We ran HSE on MoZrSi2C4 (space group P3m1) (P3m1 order with 10% unlike pairs) (remark: doubtful: it includes the strain energy of another functional's geometry) and found that its E_rel (reference: P3m1 ordering, 40% unlike pairs) is -112.4 meV per atom.